Computed values

formula & symmetry & system & functional & remark & result \\
\hline
trigonal Y$_{3}$CaTe$_{3}$I$_{2}$ & P3m1 & - & r²SCAN+rVV10, from the optical spectrum & - & Drude plasma frequency 3.39 eV \\
cubic ZnNiAs & F$\bar{4}$3m & - & r2SCAN & - & shear elastic modulus 31 GPa; tensile modulus 87 GPa \\
Be2GeSiN4 & I-4 & - & r²SCAN+rVV10 & - & density ρ 4.16 g cm⁻³; energy relative to competing phases 6 meV per atom; cohesive energy E$_{c}$ 5.62 eV/atom \\
cubic Ti$_{3}$YO$_{6}$ & Ia$\bar{3}$ & j: 0.1, double counting: following, bands: r2scan, kelvin: 600, wavelength: 633 & r²SCAN+DMFT at 600 K with J = 0.1 eV and no U on the anions & as a metal, which may be false & band gap in the paramagnetic state (DMFT optics) 0.0 eV; reflectivity at 633 nm (DMFT) 9 %; DMFT absorption coefficient at 633 nm 10.4 per μm; conductivity spectral weight from 0 to 0.5 eV in DMFT, normalised to its band-theory value 43 %; solar absorptance α$_{s}$ of the smooth metallic surface (DMFT) 82 %; T$_{vis}$ of a 10 nm metal film from DMFT 85 % \\
Ti5ON4 & I4/m & - & PBEsol & - & logarithmic average phonon frequency ω$_{log}$ 32.6 meV; intrinsic London penetration depth 43 nm; superconducting coherence length in the clean limit 65 nm; relative width of the superconducting gap distribution on the Fermi surface 64 %; λ$_{ep}$⟨(ħω)²⟩ 1001 meV² \\
cubic RhCa$_{4}$H$_{12}$ & Im$\bar{3}$m & - & r2SCAN & - & magnetic moment per atom 0.00 μB/atom \\
rhombohedral MoLa$_{6}$O$_{12}$ & R$\bar{3}$ & - & strained cells' levels (r²SCAN, without spin-orbit coupling) & - & CBM deformation potential E$_{def}$ 1.5 eV \\
CaFeScO4 & P21/m & (10-1) surface & r²SCAN+U & - & surface energy σ 1.40 J/m^2 \\